First-principles data

According to rSCAN, PbTe (Cmcm) (remark: doubtful: it includes the strain energy of another functional's geometry) has an energy difference ΔE vs. the rock salt (B1) structure of 43.26 meV atom⁻¹.
At the r2SCAN level, ordered Ga0.5Al0.5Ni (Fm-3m) shows a B_0 of 178 GPa.
According to PW91, ordered Si0.5Ge0.5 (P63/mmc) has a density of electronic states g(E) within roughly 0.2 eV on either side of the Fermi level of 0.365 states/eV per atom.
According to PBE, Li2MgSi2O6 (R-3) (at 6 GPa) has a density ρ of 3.338 g cm⁻³, a ⟨d_NN⟩ of 1.837 angstrom, a shortest Li–neighbor distance in the first coordination shell of 2.023 angstrom, a longest Li bond length in the first coordination shell of 2.023 angstrom and a ΔV/V_0 of -18.18 %.
At the PET-OMAD-S (machine-learned potential) level, Hf2TiN3 (C2/m) (-1% uniaxial strain along [001]) shows an elastic strain energy of 1.139 meV atom⁻¹ and a uniaxial stress (tension positive) of -3.457 GPa.
According to PBEsol, PdPt3SiGe3 (Pm) (+0.8% biaxial strain in the (010) plane) has a density of electronic states g(E) within roughly 0.2 eV on either side of the Fermi level of 0.251 states/eV per atom, an elastic strain energy of 1.178 meV atom⁻¹ and a mean in-plane stress σ_∥ (positive = tensile) of 1.603 GPa.
At the PBEsol level, Hf4Co7Ge6 (Im-3m) (+1.2% biaxial strain in the (110) plane) shows a cell volume per atom of 13.9 Å³ per atom.
According to PBE+D3(BJ), MgAl2SnO6 (P-3m1) has a formation energy per atom of -2.48 eV atom⁻¹.
According to r2SCAN, LaB6 (Pm-3m) (-0.75% uniaxial strain along [001]) has a density ρ of 4.758 g cm⁻³, a ⟨d_NN⟩ of 1.854 angstrom, a shortest La–neighbor distance in the first coordination shell of 3.041 angstrom, a longest La bond length in the first coordination shell of 3.050 angstrom and an average strain perpendicular to the loading direction of 0.036 %. Experiment gives unstrained LaB6 (Pm-3m) a density of 4.73 g/cm³.
At the PET-OMAD-S (machine-learned potential) level, Ge3C (P3m1) (+2.4% biaxial strain in the (10-10) plane, other dimensions held) shows an elastic strain energy of 13.44 meV atom⁻¹ and a mean in-plane stress σ_∥ (positive = tensile) of 5.013 GPa.
According to rev-vdW-DF2, TaMoS2Te2 (P-6m2) (+1.6% uniaxial strain along [0001], other dimensions held) has a density of electronic states g(E) within roughly 0.2 eV on either side of the Fermi level of 0.714 states/eV per atom, an elastic strain energy of 0.601 meV atom⁻¹ and a uniaxial stress (tension positive) of 0.701 GPa.
According to r2SCAN, SnMgSiGeN4 (Cm) (+2% biaxial strain in the (001) plane, other dimensions held) has a ⟨d_NN⟩ of 1.859 angstrom, a shortest Mg–neighbor distance in the first coordination shell of 2.088 angstrom and a longest Mg bond length in the first coordination shell of 2.134 angstrom.
According to PBE, HfCoSi2 (Pmmm) has a density of electronic states g(E) within roughly 0.2 eV on either side of the Fermi level of 0.580 states/eV per atom and an avg. Fermi velocity v_F of 4.059 10⁵ m/s.
According to MACE-MPA-0 (machine-learned potential), CSi2N4 (P21/m) has a min. optical phonon freq. at Γ (imag. as negative) of -289.5 cm-1.
According to r²SCAN+rVV10, ordered Ge0.25Sn0.75O2 (Immm) has a calculated E_g (direct) of 1.692 eV.
According to AM05, Zr2Fe3Ge (P63/mmc) has a magnetic moment per atom of 0.68 μ_B/atom.